At the DFT (PBEsol) level, TaBiBa<sub>2</sub>O<sub>6</sub> (C2/m, No. 12) shows a d<sub>min</sub>(Bi–any atom) of 2.337 Å.